With r2SCAN meta-GGA, we obtain for delafossite AgInO2 (R-3m) (at 300 K) a lattice thermal conductivity (κl) along [100] of 19 W/m·K, a κph ∥ b of 19 W/m·K and a lattice thermal conductivity along the c axis of 26 W/m·K.
With r2SCAN meta-GGA, we obtain for Ba3AlHO4 (Pnma, No. 62) (at 300 kelvin) a lattice thermal conductivity (κl) along [100] of 1.9 W/m·K, a κph ∥ b of 1.8 W/m·K and a lattice thermal conductivity along the c axis of 1.8 W/m·K.
With r2SCAN meta-GGA, we obtain for CuRhSnSe4 (Imma) (at 600 K) a phonon thermal conductivity (κph) of 2.3 W/m·K, a kL (no isotope scattering) of 2.3 W/m·K, a κph with boundary scattering for 100 nm grains of 1.5 W/m·K, a thermal diffusivity of the lattice of 1.2 mm²/s, an isochoric heat capacity per unit volume of 1.88 MJ/(m³ K) and a heat-capacity-weighted mean anharmonic linewidth relative to frequency (%) of 4.7.
With r2SCAN meta-GGA, we obtain for B-type Sc2O3 (C2/m) (at 600 K) a lattice thermal conductivity (κl) along [100] of 3.1 W/m·K, a κph ∥ b of 4.2 W/m·K and a lattice thermal conductivity along the c axis of 3.1 W/m·K.
With r2SCAN+rVV10, we obtain for AgCd2AlSe4 (I-42m, No. 121) (at 300 kelvin) a phonon thermal conductivity (κph) of 1.7 W/m·K, a kL (no isotope scattering) of 1.7 W/m·K, a κph with boundary scattering for 100 nm grains of 0.95 W/m·K, a thermal diffusivity of the lattice of 1.1 mm²/s, an isochoric heat capacity per unit volume of 1.49 MJ/(m³ K) and a heat-capacity-weighted mean anharmonic linewidth relative to frequency (%) of 3.8.
With r2SCAN+U+rVV10, we obtain for CoMoTeO6 (P2_12_12, No. 18) (at 300 kelvin) a κph ∥ b of 3.5 W/m·K.
Calculations on TiSe3 (P2_1/m, No. 11) (at 300 kelvin) with r2SCAN+rVV10 yield a lattice thermal conductivity (κl) along [100] of 2.9 W/m·K, a κph ∥ b of 6.8 W/m·K and a lattice thermal conductivity along the c axis of 0.78 W/m·K.
With r2SCAN+U, we obtain for FeSnSbO6 (P4_2nm, No. 102) (at 600 kelvin) a lattice thermal conductivity (κl) along [100] of 10 W/m·K, a κph ∥ b of 10 W/m·K and a lattice thermal conductivity along the c axis of 12 W/m·K.